Relaxed structures from a DFT study of these cases:
- N on Si's site with added H near the interface of HfO2 on Si(001)
- N on Si's site near the interface of HfO2 on Si(001)

They can include metastable forms and reference structures, such as a clean host or a free molecule. Learned potentials proposed many of the starting structures, and made any amorphous part.

A periodic cell (H4Hf39NO90Si103, net moment 1 μB), relaxed in r2SCAN:
237
Lattice="10.8885 0 0 0 10.8885 0 -0.3885 -0.5417 31.6355" pbc="T T T"
O 1.351 9.357 0.178
O 1.166 4.12 0.318
Si 7.642 8.389 0.412
Si 0.176 10.481 0.421
Si 5.367 10.725 0.457
Si 2.404 3.07 0.575
Si 5.846 4.985 0.745
Si 10.86 5.186 0.677
Si 2.413 8.237 0.728
Si 7.456 3.189 0.769
Si 1.243 1.304 1.726
Si 9.339 9.479 1.715
Si 6.54 1.35 1.873
Si 3.981 4.12 1.941
Si 6.715 6.799 1.941
Si 3.936 9.53 1.931
Si 9.295 4.04 1.982
Si 1.149 6.749 1.981
Si 8.021 -0.015 3.124
Si 10.73 2.606 3.177
Si 10.639 8.148 3.223
Si 2.553 0.024 3.258
Si 5.215 2.673 3.308
Si 2.591 5.447 3.294
Si 5.289 8.131 3.259
Si 8.05 5.476 3.381
Si 6.678 9.525 4.545
Si 9.355 1.301 4.561
Si 1.198 4.019 4.56
Si 6.583 4.067 4.647
Si 1.162 9.481 4.584
Si 3.877 1.373 4.696
Si 3.915 6.81 4.651
Si 9.434 6.809 4.718
Si 5.297 -0.029 5.932
Si 10.699 -0.044 5.941
Si 7.999 2.686 5.925
Si 2.527 2.771 6.045
Si -0.058 5.4 6.011
Si 5.197 5.42 6.046
Si 2.519 8.102 6.008
Si 8 8.175 5.961
Si 1.165 1.333 7.29
Si 6.616 1.357 7.303
Si 9.375 4.051 7.267
Si 6.636 6.799 7.291
Si 3.915 9.501 7.272
Si 9.379 9.481 7.331
Si 3.734 4.225 7.528
Si 1.368 6.613 7.505
Si 2.554 -0.023 8.617
Si -0.105 2.77 8.635
Si 8.017 5.428 8.61
Si 5.186 8.066 8.629
Si 7.99 -0.025 8.665
Si 5.221 2.744 8.66
N 2.566 5.407 8.695
Si 10.769 8.075 8.66
Si 1.382 4.232 9.838
Si 3.734 6.576 9.828
Si 3.895 1.323 9.998
Si 9.395 1.384 9.992
Si 6.659 4.076 9.964
Si 9.361 6.761 10.01
Si 1.209 9.498 9.977
Si 6.569 9.456 9.998
Si -0.133 -0.001 11.312
Si 2.559 2.749 11.302
Si 8.026 2.747 11.323
Si -0.084 5.422 11.306
Si 5.223 5.381 11.277
Si 2.549 8.067 11.267
Si 7.938 8.088 11.333
Si 5.23 -0.047 11.357
Si 6.588 1.419 12.602
Si 9.346 9.499 12.556
Si 1.198 1.367 12.717
Si 3.942 4.024 12.703
Si 9.417 4.06 12.714
Si 6.574 6.723 12.723
Si 1.239 6.773 12.706
Si 3.881 9.43 12.708
Si 7.987 0.041 13.792
Si 10.681 8.153 13.925
Si 2.543 -0.037 14.1
Si -0.119 2.729 14.133
Si 5.275 2.685 14.106
Si 2.647 5.408 14.068
Si 7.997 5.369 14.11
Si 5.214 8.073 14.104
Si 6.675 9.583 15.124
Si 9.246 1.322 15.274
Si 9.452 6.763 15.361
Si 1.118 9.433 15.379
Si 3.955 1.28 15.518
Si 1.313 4.089 15.493
Si 6.61 4.026 15.555
Si 3.921 6.719 15.611
Si 8.111 8.339 16.406
Si 10.33 10.603 16.534
Si 1.977 7.628 16.616
Si 5.547 -0.024 16.722
Si 0.325 5.868 16.682
Si 7.68 2.293 16.752
Si 2.915 2.946 16.859
Si 5.152 5.198 17.072
O 9.182 9.481 17.173
O 6.63 1.109 17.286
O 6.987 7.648 17.317
O 4.048 3.998 17.519
O 5.005 9.891 17.949
O 10.595 0.418 18.002
H 8.369 2.835 17.95
H 2.163 8.065 18.02
O -0.027 5.426 18.198
O 2.357 2.313 18.262
O 5.734 5.745 18.507
Hf 5.974 7.996 19.017
Hf 9.232 10.225 19.289
Hf 1.001 1.395 19.444
O 7.716 8.982 19.397
O 1.673 10.291 19.534
O 3.906 7.884 19.567
Hf 3.678 9.996 19.695
O 10.581 2.839 19.768
O 8.584 6.151 19.846
O 8.085 0.891 19.865
O 4.334 1.058 19.925
Hf 10.121 4.859 19.949
O 5.976 3.011 20.027
Hf 3.944 3.164 20.205
O 10.11 8.744 20.301
Hf 6.83 4.953 20.432
O 2.48 4.556 20.475
O 8.51 3.776 20.639
O 5.487 9.72 20.615
O 6.516 7.121 20.726
O 10.487 0.378 20.768
Hf 6.251 0.884 20.767
O 4.815 5.058 21.044
O 2.088 1.968 21.057
Hf 3.339 6.616 21.131
Hf 8.378 7.849 21.163
Hf 9.213 2.009 21.365
O 0.342 5.279 21.535
Hf 0.859 9.582 21.473
O 1.521 7.647 21.577
O 2.953 10.07 21.628
O 7.615 9.906 21.887
O 7.317 1.937 22.171
O 4.048 2.88 22.236
Hf 1.66 3.811 22.276
O 4.424 7.666 22.323
O 9.14 6.361 22.419
O 6.904 4.954 22.483
O 5.245 0.472 22.641
O -0.225 2.822 22.551
Hf 3.198 0.868 22.741
Hf 5.694 9.118 22.754
O 3.037 5.433 22.931
O 10.189 8.745 22.854
Hf 0.162 6.769 22.999
Hf 5.024 4.53 23.218
O 7.411 7.967 23.239
O 1.08 -0.239 23.256
O 9.221 0.77 23.402
O 2.038 2.263 23.675
Hf 8.62 9.756 23.717
Hf 7.838 6.014 24.017
Hf 0.21 1.482 24.088
Hf 6.795 1.493 24.087
O 0.863 5.043 24.058
O 1.644 7.729 24.349
O 6.014 3.256 24.384
O 6.669 10.36 24.438
O 3.309 -0.251 24.491
O 5.729 5.994 24.516
O 9.939 6.66 24.842
O 4.969 8.59 24.758
Hf 2.621 5.987 24.95
O 3.672 4.233 25.095
O 8.546 4.425 25.217
Hf 1.666 9.578 25.27
O 0.253 2.861 25.545
O 5.128 1.351 25.59
O 8.866 9.618 25.708
O 0.733 0.403 25.796
O 7.996 1.515 25.769
Hf 10.516 4.804 25.772
O 7.654 7.05 25.843
Hf 4.799 10.282 25.892
Hf 5.677 7.257 26.104
Hf 4.373 2.992 26.426
O 1.414 5.652 26.55
O 3.663 6.825 26.497
Hf 9.417 7.774 26.576
O 0.357 8.711 26.736
O 3.067 9.489 26.787
Hf 7.795 3.289 26.85
O 5.933 4.182 26.908
O 6.235 9.202 27.055
Hf 8.016 -0.134 27.316
Hf 0.481 1.826 27.367
O 2.509 2.694 27.362
O 9.774 3.381 27.362
O 9.897 5.992 27.518
O 4.503 0.331 27.946
O 9.827 0.493 27.874
O 7.103 1.7 28.026
Hf 2.33 6.66 28.123
O 6.123 6.733 28.123
O 8.905 8.897 28.224
O 1.441 0.219 28.556
O 7.827 4.326 28.748
O 3.675 5.287 28.699
Hf -0.063 9.721 28.706
O 4.737 2.952 28.798
Hf 3.132 9.929 28.804
Hf 5.857 4.889 28.898
Hf 10.084 4.622 29.031
O 1.652 8.458 29.002
O 0.527 2.973 29.103
O 6.947 -0.445 29.2
Hf 2.501 3.618 29.179
O 1.198 5.365 29.196
Hf 6.379 8.479 29.191
Hf 5.643 1.163 29.29
O 4.4 8.46 29.265
O 7.491 7.367 30.52
O 10.23 10.242 30.537
O 4.447 -0.017 30.673
O 2.763 2.434 30.768
O 5.389 4.886 30.824
H 7.291 2.304 30.928
O 9.769 5.095 30.933
H 2.703 7.027 31.216
O 6.092 9.027 31.62

A periodic cell (H4Hf39NO90Si103, net moment 1 μB), relaxed in r2SCAN:
237
Lattice="10.8885 0 0 0 10.8885 0 -0.3885 -0.5417 31.6355" pbc="T T T"
O 1.312 9.388 0.169
O 1.142 4.172 0.301
Si 7.607 8.415 0.402
Si 0.14 10.516 0.404
Si 5.337 10.75 0.447
Si 2.371 3.113 0.56
Si 5.802 5.001 0.725
Si 10.829 5.229 0.664
Si 2.381 8.277 0.725
Si 7.423 3.213 0.76
Si 1.205 1.359 1.69
Si 9.3 9.515 1.693
Si 6.505 1.378 1.87
Si 3.95 4.139 1.944
Si 6.647 6.828 1.906
Si 3.898 9.575 1.929
Si 9.257 4.081 1.969
Si 1.119 6.783 1.974
Si 7.988 0.013 3.118
Si 2.524 0.113 3.221
Si 10.702 2.646 3.162
Si 5.245 8.156 3.248
Si 10.6 8.19 3.195
Si 5.186 2.697 3.317
Si 2.561 5.476 3.286
Si 7.964 5.505 3.345
Si 9.322 1.344 4.545
Si 1.12 9.584 4.501
Si 6.636 9.55 4.532
Si 1.177 4.048 4.556
Si 9.34 6.849 4.645
Si 3.845 1.416 4.717
Si 6.536 4.098 4.668
Si 3.878 6.833 4.651
Si 5.265 -0.015 5.936
Si 10.668 0 5.922
Si 7.982 2.717 5.929
Si 10.715 5.431 5.904
Si 2.484 8.235 5.886
Si 7.956 8.202 5.949
Si 2.504 2.822 6.085
Si 5.141 5.444 6.088
Si 1.094 6.9 7.193
Si 1.158 1.336 7.288
Si 6.615 1.357 7.295
Si 9.383 4.066 7.272
Si 6.628 6.802 7.291
Si 3.897 9.492 7.274
Si 9.316 9.545 7.303
Si 3.752 4.201 7.653
Si 2.553 -0.024 8.617
Si -0.061 2.796 8.642
Si 8.015 5.425 8.611
Si 5.151 8.015 8.634
Si 10.677 8.166 8.639
Si 7.966 -0.005 8.677
Si 5.261 2.7 8.689
N 2.873 5.077 9.011
Si 1.52 4.172 9.891
Si 3.786 6.432 9.882
Si 3.917 1.282 10.018
Si 9.432 1.379 9.992
Si 6.696 4.051 9.985
Si 9.386 6.742 9.997
Si 6.568 9.414 9.996
Si 1.226 9.471 9.966
Si 2.563 8.004 11.243
Si -0.105 -0.028 11.315
Si 8.065 2.722 11.337
Si -0.025 5.405 11.283
Si 7.963 8.058 11.335
Si 5.251 -0.09 11.369
Si 2.588 2.663 11.375
Si 5.306 5.35 11.351
Si 6.609 1.393 12.604
Si 9.364 9.479 12.554
Si 3.975 3.989 12.73
Si 9.469 4.04 12.707
Si 1.257 6.752 12.716
Si 3.899 9.374 12.699
Si 1.221 1.302 12.759
Si 6.638 6.697 12.766
Si 8.007 0.016 13.794
Si 10.699 8.134 13.931
Si 2.572 -0.098 14.119
Si -0.089 2.699 14.142
Si 5.307 2.653 14.126
Si 8.055 5.338 14.13
Si 2.67 5.383 14.075
Si 5.241 8.041 14.114
Si 6.696 9.561 15.129
Si 9.266 1.298 15.275
Si 9.486 6.743 15.378
Si 1.14 9.396 15.399
Si 3.98 1.246 15.525
Si 1.337 4.064 15.499
Si 6.647 3.998 15.566
Si 3.944 6.692 15.618
Si 8.132 8.316 16.412
Si 10.35 10.58 16.537
Si 2.003 7.595 16.632
Si 5.572 -0.047 16.73
Si 0.354 5.842 16.692
Si 7.709 2.265 16.764
Si 2.937 2.92 16.86
Si 5.177 5.173 17.073
O 9.198 9.463 17.176
O 6.656 1.082 17.297
O 7.004 7.627 17.319
O 4.075 3.969 17.517
O 10.604 0.408 18.001
H 8.405 2.801 17.96
H 2.182 8.035 18.035
O 5.024 9.869 17.955
O -0.011 5.406 18.205
O 2.37 2.3 18.265
O 5.747 5.729 18.509
Hf 5.981 7.986 19.012
Hf 9.236 10.221 19.287
Hf 1.006 1.389 19.444
O 7.717 8.981 19.393
O 1.68 10.284 19.532
O 3.914 7.876 19.565
Hf 3.685 9.989 19.696
O 10.585 2.832 19.768
O 8.589 6.146 19.841
O 8.092 0.888 19.865
O 4.342 1.05 19.92
O 5.981 3.005 20.025
Hf 10.124 4.853 19.952
Hf 3.95 3.157 20.2
O 10.113 8.74 20.297
Hf 6.835 4.947 20.43
O 2.485 4.548 20.47
O 8.513 3.77 20.64
O 5.489 9.714 20.62
O 6.521 7.116 20.722
O 10.492 0.372 20.765
Hf 6.258 0.876 20.766
O 4.818 5.053 21.041
O 2.093 1.961 21.056
Hf 3.342 6.612 21.127
Hf 8.381 7.845 21.158
Hf 9.216 2.003 21.366
O 0.349 5.279 21.533
Hf 0.863 9.579 21.47
O 1.525 7.645 21.572
O 2.957 10.066 21.628
O 7.617 9.911 21.881
O 7.318 1.934 22.17
O 4.05 2.878 22.233
Hf 1.665 3.809 22.271
O 4.428 7.66 22.32
O 9.142 6.358 22.413
O -0.22 2.823 22.545
O 6.906 4.951 22.482
O 5.245 0.471 22.639
Hf 3.199 0.867 22.738
Hf 5.695 9.117 22.75
O 10.19 8.745 22.848
O 3.037 5.431 22.926
Hf 0.164 6.769 22.993
Hf 5.025 4.53 23.214
O 7.414 7.969 23.23
O 1.08 -0.239 23.253
O 9.227 0.772 23.394
O 2.042 2.264 23.674
Hf 8.622 9.76 23.709
Hf 7.838 6.018 24.01
Hf 0.212 1.484 24.084
Hf 6.789 1.494 24.083
O 0.862 5.045 24.054
O 1.642 7.733 24.342
O 6.01 3.257 24.385
O 6.673 10.36 24.433
O 3.305 -0.249 24.488
O 5.728 5.998 24.508
O 9.937 6.665 24.836
O 4.966 8.595 24.751
Hf 2.619 5.99 24.944
O 3.67 4.238 25.09
O 8.544 4.431 25.21
Hf 1.661 9.582 25.264
O 0.247 2.867 25.538
O 5.125 1.351 25.584
O 8.867 9.625 25.701
O 0.731 0.408 25.793
O 7.994 1.52 25.762
Hf 10.513 4.811 25.766
O 7.651 7.057 25.834
Hf 4.79 10.285 25.889
Hf 5.674 7.261 26.093
Hf 4.369 2.994 26.419
O 1.41 5.661 26.544
O 3.658 6.838 26.485
Hf 9.412 7.782 26.568
O 0.354 8.713 26.731
Hf 7.791 3.297 26.84
O 3.058 9.497 26.785
O 5.928 4.19 26.897
O 6.23 9.208 27.048
Hf 8.009 -0.126 27.306
Hf 0.475 1.836 27.361
O 2.501 2.703 27.35
O 9.768 3.392 27.355
O 9.891 6.001 27.509
O 4.495 0.339 27.938
O 9.819 0.503 27.861
O 7.095 1.709 28.015
Hf 2.324 6.679 28.112
O 6.115 6.742 28.112
O 8.9 8.906 28.216
O 1.432 0.233 28.553
O 7.819 4.336 28.739
O 3.667 5.303 28.679
Hf -0.073 9.733 28.699
O 4.726 2.961 28.778
Hf 3.121 9.945 28.803
Hf 5.849 4.898 28.883
Hf 10.077 4.636 29.023
O 1.64 8.475 29.003
O 0.52 2.989 29.094
O 6.936 -0.435 29.191
Hf 2.494 3.639 29.162
O 1.191 5.384 29.187
Hf 6.359 8.491 29.177
Hf 5.637 1.175 29.28
O 4.381 8.465 29.253
O 7.461 7.386 30.513
O 10.202 10.273 30.518
O 4.418 0 30.657
O 2.75 2.476 30.765
O 5.35 4.883 30.8
H 7.252 2.317 30.92
O 9.744 5.136 30.916
H 2.683 7.07 31.219
O 6.061 9.054 31.61

A periodic cell (H4Hf39NO90Si103, charge +1), relaxed in r2SCAN:
237
Lattice="10.8885 0 0 0 10.8885 0 -0.3885 -0.5417 31.6355" pbc="T T T"
O 6.594 9.692 0.109
O 1.448 9.456 0.183
O 1.236 4.205 0.306
Si 7.71 8.477 0.426
Si 0.229 10.531 0.417
Si 2.437 3.114 0.571
Si 5.518 10.866 0.566
Si 0.028 5.256 0.652
Si 7.543 3.247 0.82
Si 5.92 5.028 0.75
Si 2.513 8.347 0.75
Si 1.268 1.383 1.731
Si 9.414 9.529 1.745
Si 4.044 4.163 1.922
Si 6.787 6.864 1.939
Si 6.65 1.443 1.998
Si 9.379 4.111 2.005
Si 1.223 6.822 1.951
Si 4.011 9.664 1.974
Si 8.118 0.041 3.179
Si 10.782 2.669 3.217
Si 5.381 8.227 3.247
Si 10.723 8.199 3.224
Si 2.608 0.171 3.283
Si 5.251 2.755 3.348
Si 2.64 5.482 3.266
Si 8.17 5.594 3.371
Si 1.223 9.589 4.537
Si 9.422 1.355 4.616
Si 1.249 4.089 4.59
Si 6.719 4.094 4.607
Si 3.943 6.881 4.601
Si 6.735 9.602 4.583
Si 3.897 1.526 4.792
Si 9.532 6.88 4.767
Si 5.54 5.695 5.774
Si 10.748 -0.028 5.95
Si 5.342 0.083 5.939
Si 2.608 8.266 5.923
Si 8.069 2.742 5.977
Si 8.079 8.248 5.968
Si 0.047 5.47 6.07
Si 2.507 2.913 6.19
Si 1.175 1.326 7.308
Si 6.583 1.483 7.348
Si 9.462 4.086 7.312
Si 6.741 6.87 7.343
Si 3.991 9.592 7.265
Si 1.553 6.795 7.426
Si 9.421 9.541 7.365
Si 3.028 4.203 8.239
N 2.911 5.997 8.318
Si 2.586 -0.002 8.634
Si 8.071 5.428 8.635
Si 5.304 8.2 8.619
Si 7.959 0.011 8.68
Si 10.675 2.603 8.675
Si 5.12 2.884 8.731
Si -0.058 8.111 8.672
Si 3.824 6.756 9.701
Si 3.936 1.285 10.049
Si 9.321 1.316 10.047
Si 1.323 3.779 9.957
Si 6.667 4.112 9.988
Si 9.459 6.725 10.009
Si 1.233 9.532 10.004
Si 6.66 9.466 10.03
Si 5.181 5.407 11.232
Si 8.009 2.745 11.345
Si -0.008 5.322 11.278
Si 7.998 8.033 11.337
Si 2.578 8.087 11.258
Si 5.284 -0.083 11.382
Si 10.743 -0.028 11.351
Si 2.555 2.527 11.474
Si 6.595 1.409 12.63
Si 9.36 9.453 12.585
Si 3.932 4.001 12.681
Si 9.441 4.032 12.714
Si 1.279 6.724 12.663
Si 6.568 6.696 12.707
Si 3.901 9.41 12.727
Si 1.176 1.235 12.847
Si 7.995 0.014 13.803
Si 10.71 8.091 13.914
Si 5.268 2.674 14.109
Si 7.996 5.333 14.097
Si 2.655 5.376 14.063
Si 5.227 8.043 14.111
Si 2.553 -0.129 14.176
Si -0.127 2.689 14.161
Si 6.676 9.56 15.129
Si 9.243 1.286 15.296
Si 9.451 6.726 15.346
Si 1.125 9.346 15.417
Si 3.957 1.257 15.526
Si 1.316 4.055 15.485
Si 6.616 3.993 15.558
Si 3.923 6.681 15.611
Si 8.108 8.302 16.401
Si 10.331 10.552 16.532
Si 1.972 7.549 16.646
Si 5.544 -0.048 16.727
Si 0.311 5.814 16.672
Si 7.678 2.26 16.768
Si 2.91 2.919 16.861
Si 5.152 5.166 17.067
O 9.178 9.438 17.168
O 6.625 1.079 17.3
O 6.98 7.61 17.304
O 4.045 3.969 17.515
O 4.989 9.859 17.938
O 10.585 0.383 17.993
H 8.364 2.811 17.962
H 2.146 7.968 18.055
O -0.063 5.366 18.177
O 2.343 2.293 18.263
O 5.725 5.72 18.501
Hf 5.956 7.968 19.003
Hf 9.211 10.198 19.276
Hf 0.979 1.366 19.435
O 7.692 8.96 19.382
O 1.65 10.259 19.518
O 3.887 7.854 19.55
Hf 3.653 9.965 19.682
O 10.555 2.805 19.758
O 8.557 6.128 19.828
O 8.065 0.864 19.851
O 4.308 1.027 19.912
Hf 10.088 4.827 19.934
O 5.95 2.985 20.002
Hf 3.921 3.136 20.184
O 10.088 8.713 20.28
Hf 6.802 4.927 20.415
O 2.453 4.525 20.458
O 8.48 3.748 20.621
O 5.46 9.69 20.6
Hf 6.228 0.855 20.747
O 6.491 7.102 20.718
O 10.465 0.347 20.757
O 2.065 1.938 21.046
O 4.787 5.029 21.024
Hf 3.308 6.582 21.108
Hf 8.358 7.82 21.146
Hf 9.185 1.982 21.348
O 0.313 5.252 21.514
Hf 0.831 9.549 21.453
O 1.491 7.616 21.558
O 2.923 10.046 21.616
O 7.582 9.885 21.873
O 7.286 1.918 22.145
O 4.031 2.848 22.22
Hf 1.628 3.781 22.255
O 4.389 7.636 22.301
O 9.104 6.328 22.401
O -0.254 2.795 22.534
O 6.872 4.934 22.465
O 5.224 0.444 22.622
Hf 3.181 0.849 22.716
Hf 5.663 9.082 22.725
O 10.146 8.712 22.826
O 3.008 5.398 22.91
Hf 0.126 6.737 22.976
Hf 4.998 4.499 23.2
O 7.382 7.948 23.231
O 1.034 -0.292 23.257
O 9.185 0.749 23.381
O 2.007 2.229 23.654
Hf 8.589 9.732 23.693
O 0.826 5.013 24.033
Hf 7.794 5.995 23.997
Hf 0.178 1.453 24.068
Hf 6.771 1.479 24.058
O 1.607 7.692 24.327
O 6.017 3.248 24.37
O 6.628 10.345 24.439
O 3.275 -0.272 24.468
O 5.681 5.975 24.494
O 4.937 8.558 24.729
O 9.897 6.639 24.821
Hf 2.589 5.946 24.919
O 3.638 4.191 25.073
O 8.508 4.405 25.182
Hf 1.62 9.555 25.209
O 0.208 2.833 25.522
O 5.095 1.346 25.558
O 7.972 1.505 25.742
Hf 10.468 4.774 25.741
O 8.831 9.595 25.685
O 0.704 0.38 25.781
O 7.605 7.01 25.847
Hf 4.796 10.267 25.833
Hf 5.627 7.231 26.088
Hf 4.326 2.965 26.423
O 1.37 5.589 26.511
O 3.615 6.774 26.487
Hf 9.376 7.752 26.548
O 0.319 8.69 26.709
O 3.053 9.417 26.717
Hf 7.737 3.292 26.813
O 5.874 4.192 26.884
O 6.194 9.188 27.029
Hf 7.98 -0.118 27.27
Hf 0.435 1.808 27.343
O 9.721 3.36 27.336
O 2.453 2.677 27.35
O 9.867 5.97 27.495
O 4.44 0.333 27.913
O 9.792 0.465 27.86
O 7.074 1.72 27.989
Hf 2.229 6.594 28.077
O 6.027 6.752 28.138
O 8.865 8.869 28.207
O 1.399 0.185 28.528
O 7.779 4.345 28.717
O 3.604 5.286 28.73
Hf -0.119 9.693 28.684
Hf 3.062 9.873 28.656
O 4.686 2.96 28.769
Hf 5.794 4.889 28.875
Hf 10.009 4.594 29.008
O 1.621 8.4 28.954
O 6.944 -0.421 29.14
O 0.464 2.939 29.094
Hf 5.597 1.16 29.249
Hf 2.438 3.594 29.169
O 1.125 5.324 29.178
Hf 6.396 8.509 29.158
O 4.454 8.663 29.404
O 7.507 7.451 30.534
O 10.232 10.225 30.537
O 2.747 2.423 30.754
O 5.436 4.893 30.826
O 4.678 0.239 30.854
O 9.758 5.097 30.928
H 7.404 2.324 31.005
H 2.833 7.144 31.255

A periodic cell (H4Hf39NO90Si103, net moment 1 μB), relaxed in r2SCAN:
237
Lattice="10.8885 0 0 0 10.8885 0 -0.3885 -0.5417 31.6355" pbc="T T T"
O 1.401 9.404 0.166
O 1.226 4.176 0.284
Si 7.685 8.42 0.398
Si 0.209 10.51 0.413
Si 5.411 10.757 0.455
Si 2.441 3.102 0.559
Si 5.89 5.014 0.741
Si 0.015 5.218 0.658
Si 2.459 8.281 0.721
Si 7.499 3.217 0.759
Si 1.273 1.345 1.706
Si 9.378 9.506 1.711
Si 6.583 1.379 1.868
Si 4.021 4.149 1.924
Si 6.776 6.829 1.928
Si 3.978 9.579 1.927
Si 9.348 4.063 1.96
Si 1.19 6.786 1.96
Si 8.065 0.018 3.121
Si 2.597 0.091 3.243
Si 10.763 2.631 3.169
Si 5.348 8.176 3.23
Si 10.688 8.18 3.214
Si 5.259 2.712 3.295
Si 2.632 5.482 3.273
Si 8.131 5.512 3.359
Si 1.233 4.049 4.535
Si 1.202 9.548 4.547
Si 6.722 9.562 4.542
Si 9.391 1.328 4.566
Si 6.664 4.1 4.6
Si 3.972 6.857 4.603
Si 3.911 1.44 4.702
Si 9.507 6.834 4.725
Si 5.333 0.023 5.915
Si 10.743 -0.013 5.941
Si 8.037 2.721 5.923
Si 2.582 8.186 5.93
Si 8.06 8.204 5.945
Si 0.021 5.416 6.028
Si 5.299 5.474 5.959
Si 2.552 2.848 6.058
Si 1.196 1.371 7.296
Si 6.623 1.408 7.304
Si 9.414 4.075 7.275
Si 6.689 6.837 7.268
Si 9.437 9.483 7.333
Si 3.957 9.55 7.25
Si 3.791 4.409 7.442
Si 1.553 6.653 7.431
N 2.905 5.769 8.313
Si 2.568 -0.011 8.608
Si 8.032 5.439 8.602
Si 5.261 8.138 8.6
Si 7.98 -0.04 8.661
Si 10.69 2.674 8.653
Si 5.19 2.813 8.658
Si -0.048 8.039 8.66
Si 3.788 6.638 9.676
Si 3.884 1.342 9.996
Si 9.337 1.324 10.012
Si 6.669 4.086 9.963
Si 9.38 6.748 10.011
Si 1.219 9.508 9.974
Si 6.588 9.474 10.004
Si 1.064 3.918 10.154
Si 5.182 5.377 11.225
Si 2.543 8.031 11.218
Si 5.213 -0.051 11.349
Si 10.738 -0.033 11.325
Si 7.996 2.729 11.334
Si 7.934 8.07 11.329
Si 2.517 2.624 11.418
Si 10.68 5.381 11.425
Si 6.561 1.403 12.613
Si 9.332 9.47 12.571
Si 3.914 4.016 12.687
Si 1.229 6.746 12.689
Si 6.535 6.701 12.705
Si 3.859 9.398 12.69
Si 1.163 1.272 12.798
Si 9.325 4.025 12.797
Si 7.968 0.022 13.796
Si 10.675 8.123 13.93
Si 2.522 -0.114 14.142
Si 5.244 2.675 14.105
Si 7.916 5.347 14.15
Si 2.625 5.389 14.065
Si 5.191 8.054 14.099
Si -0.152 2.693 14.159
Si 6.654 9.561 15.125
Si 9.216 1.293 15.296
Si 9.422 6.736 15.356
Si 1.097 9.38 15.419
Si 3.933 1.257 15.516
Si 1.29 4.062 15.487
Si 6.559 3.999 15.587
Si 3.893 6.695 15.614
Si 8.091 8.317 16.409
Si 10.307 10.573 16.546
Si 1.945 7.573 16.642
Si 5.526 -0.043 16.723
Si 0.29 5.827 16.678
Si 7.652 2.271 16.769
Si 2.885 2.922 16.858
Si 5.111 5.174 17.088
O 9.158 9.456 17.183
O 6.606 1.082 17.303
O 6.967 7.624 17.317
O 4.003 3.978 17.544
O 4.98 9.87 17.946
O 10.569 0.397 18.011
H 8.342 2.817 17.964
H 2.125 7.986 18.053
O 2.314 2.28 18.248
O -0.069 5.382 18.19
O 5.698 5.733 18.515
Hf 5.951 7.984 19.013
Hf 9.206 10.213 19.297
Hf 0.975 1.379 19.449
O 7.691 8.97 19.395
O 1.653 10.277 19.537
O 3.886 7.88 19.568
Hf 3.66 9.991 19.695
O 10.556 2.824 19.776
O 8.559 6.139 19.844
O 8.066 0.885 19.869
O 4.314 1.053 19.918
O 5.957 3.004 20.024
Hf 10.095 4.845 19.953
Hf 3.925 3.159 20.202
O 10.089 8.731 20.304
Hf 6.81 4.944 20.433
O 2.463 4.551 20.472
O 8.487 3.765 20.645
O 5.469 9.718 20.615
O 6.492 7.113 20.725
O 10.466 0.363 20.775
Hf 6.231 0.884 20.764
O 4.798 5.05 21.047
O 2.072 1.964 21.054
Hf 3.323 6.612 21.13
Hf 8.355 7.838 21.161
Hf 9.195 1.998 21.371
O 0.326 5.273 21.532
Hf 0.842 9.574 21.474
O 1.506 7.64 21.574
O 2.935 10.066 21.629
O 7.604 9.897 21.879
O 7.296 1.934 22.172
O 4.034 2.874 22.234
Hf 1.643 3.807 22.273
O 4.406 7.664 22.324
O 9.124 6.354 22.416
O 6.888 4.948 22.484
O 5.229 0.466 22.638
O -0.241 2.819 22.552
Hf 3.183 0.864 22.739
Hf 5.679 9.115 22.748
O 3.021 5.429 22.927
O 10.178 8.74 22.855
Hf 0.147 6.764 22.994
Hf 5.007 4.527 23.217
O 7.397 7.963 23.236
O 1.066 -0.244 23.26
O 9.207 0.768 23.394
O 2.023 2.26 23.672
Hf 8.608 9.753 23.71
Hf 7.823 6.011 24.014
Hf 0.196 1.479 24.088
Hf 6.783 1.493 24.088
O 0.852 5.042 24.053
O 1.633 7.731 24.343
O 5.991 3.254 24.391
O 6.661 10.36 24.432
O 3.299 -0.249 24.491
O 5.716 5.995 24.512
O 9.928 6.661 24.838
O 4.96 8.591 24.755
Hf 2.611 5.991 24.943
O 3.659 4.236 25.088
O 8.539 4.425 25.209
Hf 1.657 9.58 25.264
O 0.245 2.863 25.54
O 5.126 1.347 25.59
O 8.862 9.622 25.7
O 0.727 0.404 25.795
O 7.994 1.522 25.76
Hf 10.508 4.807 25.766
O 7.645 7.05 25.839
Hf 4.792 10.282 25.89
Hf 5.669 7.259 26.101
Hf 4.378 3 26.414
O 1.405 5.654 26.542
O 3.655 6.826 26.492
Hf 9.408 7.778 26.569
O 0.351 8.711 26.733
Hf 7.792 3.299 26.847
O 3.062 9.488 26.785
O 5.932 4.199 26.896
O 6.233 9.21 27.048
Hf 8.013 -0.121 27.305
Hf 0.481 1.832 27.363
O 2.509 2.703 27.353
O 9.771 3.387 27.357
O 9.89 5.998 27.511
O 4.495 0.34 27.941
O 9.824 0.5 27.868
O 7.101 1.714 28.015
Hf 2.317 6.663 28.113
O 6.116 6.748 28.122
O 8.898 8.905 28.217
O 1.438 0.224 28.551
O 7.825 4.339 28.741
O 3.669 5.303 28.704
Hf -0.067 9.727 28.697
O 4.737 2.969 28.782
Hf 3.129 9.931 28.796
Hf 5.852 4.903 28.889
Hf 10.078 4.63 29.025
O 1.652 8.461 28.995
O 0.525 2.979 29.098
O 6.951 -0.425 29.185
Hf 2.499 3.627 29.169
O 1.19 5.372 29.185
Hf 6.395 8.496 29.184
Hf 5.638 1.177 29.28
O 4.417 8.494 29.281
O 7.529 7.399 30.504
O 10.238 10.249 30.531
O 4.481 0.02 30.682
O 2.789 2.439 30.749
O 5.419 4.911 30.819
H 7.328 2.331 30.919
O 9.784 5.119 30.925
H 2.758 7.077 31.211
O 6.129 9.054 31.615
